Computed values

1. rhombohedral Hf2ZnC(11-20) surface in R-3m, #166, thickness t = 8.1 Å: DFT-HSE06 electronic density of states near the Fermi level (within about 0.2 eV) 0.571 states/eV per atom
2. orthorhombic ordered Al2Zr0.5Ti0.5O5 in Amm2, #38, neutral oxygen monovacancy (next to 2 Al and 2 Ti), 48 atoms/cell: DFT-r2SCAN calculated max. energy gap near E_F 2.461 eV, calculated HOMO-LUMO energy gap ΔE_HL 1.422 eV
3. rhombohedral Ca3Ni8In in R3m, #160: SevenNet-0 (machine-learned potential) single-crystal elastic constant C44 33.49 GPa, Hill-averaged Poisson ratio 0.350
4. CdHg4S2Se3 in I-4m2, (100) surface, 8.5 Å film: PET-OMat-S (machine-learned potential) surface energy σ 0.2 J/m²
5. Pb5Sn3SSe7 in Pm, neutral Pb-on-Se antisite (site 1 of 7), 32-atom cell, from the pure elements: r2SCAN+SOC (remark: doubtful: it includes the strain energy of another functional's geometry) defect formation enthalpy ΔH_f 2.2 eV
6. cubic MgTiNi4 in F-43m, #216, cobalt-on-nickel substitution, 1-in-16 replacement: DFT-PBEsol electronic density of states near the Fermi level (within about 0.4 eV) 0.861 states/eV per atom
7. trigonal SrZnBiH in P3m1, #156, neutral hydrogen monovacancy, 36-atom supercell, referenced to the pure elements: PET-OMat-S (machine-learned potential) defect formation enthalpy ΔH_f 0.7 eV
8. Y2OBr2, neutral yttrium monovacancy (13-fold site) in a sheet, 20 atoms/cell: DFT-r2SCAN (remark: doubtful: a label or description may not fit the structure that was computed) average nearest-neighbor outward relaxation at the defect site 0.005 Å
9. K3VO4 in I-42m, (100) surface, 11.1 Å film: DFT-HSE06 ionization potential (IP) 5.5 eV
10. tetragonal V2Ir3Al in P4/mmm, #123, tin-on-aluminum substitution, 1-in-4 replacement: DFT-r2SCAN substitutional energy 2.6 eV
11. trigonal ScNi6Si6 in P-31m, #162, cobalt-on-nickel substitution, 1-in-18 replacement: DFT-HSE06 electronic density of states near the Fermi level (within about 0.4 eV) 0.331 states/eV per atom
12. orthorhombic SrHfO3 in Pnma, #62, magnesium-on-hafnium substitution, 1-in-8 replacement: DFT-HSE06 substitutional energy 8.9 eV
13. tetragonal ScFeCo2C in P4/mmm, #123, aluminum-on-cobalt substitution, 1-in-12 replacement: DFT-HSE06 electronic density of states near the Fermi level (within about 0.4 eV) 0.213 states/eV per atom, spin polarisation near the Fermi level -30.03 %, net μ_spin per cell 27.93 Bohr magnetons, largest local spin magnetic moment μ_spin 2.467 Bohr magnetons
14. triclinic BaCaCuO3 in P-1, #2, lead-on-barium substitution, 1-in-6 replacement: SG4 electronic density of states near the Fermi level (within about 0.4 eV) 0.133 states/eV per atom
15. tetragonal HfTaMn2(110) surface in P4/mmm, #123, thickness t = 6.5 Å: BEEF-vdW electronic density of states near the Fermi level (within about 0.2 eV) 1.123 states/eV per atom, spin polarisation near the Fermi level -45.78 %, largest local spin magnetic moment μ_spin 1.905 Bohr magnetons
16. orthorhombic Sr2Au4Ge3As in C222, #21: DFT-r2SCAN lattice parameter a 6.379 Å, lattice constant b 6.397 Å, c 10.64 Å
17. Cd3Hg2S3Se2 in C2: r2SCAN+rVV10 calculated E_g 0.6 eV
18. cubic NbW(111) surface in Fd-3m, #227, thickness t = 14.8 Å: DFT-HSE06 calculated E_g 0.0 eV
19. Ta5Nb4Pt, (110) thin film, ≈9-Å-thick layer, film plane {110} in the underlying cubic frame, outermost Nb exchanged for Zr: DFT-PBEsol mean nearest-neighbour distance 2.742 Å, separation of the outermost nuclei along the surface normal 7.426 Å, d_NN between a substituted site and the rest of the film 2.824 Å
20. triclinic Si2Te2I in P-1, #2, germanium-on-silicon substitution (next to 1 Si and 3 Te), 1-in-12 replacement: HSE06+D3(BJ) (remark: doubtful: it includes the strain energy of another functional's geometry) substitutional energy 0.2 eV
21. MgAu3Cu in C2/c, neutral Mg vacancy, 30-atom cell: r2SCAN+SOC electronic density of states near the Fermi level (within about 0.4 eV) 0.296 states/eV per atom
22. trigonal SrGa2Si2(11-20) surface in P-3m1, #164, thickness t = 4.2 Å: DFT-r2SCAN E_vac − E_CBM 3.4 eV
23. Hf3TiTa4Cr4 in P2/m: DFT-HSE06 atomic volume 17 Å³ per atom
24. tetragonal LaRhSiN in P4/nmm, #129, neutral lanthanum monovacancy, 32-atom supercell, referenced to the pure elements: DFT-HSE06 (remark: doubtful: it includes the strain energy of another functional's geometry) defect formation enthalpy ΔH_f 4.7 eV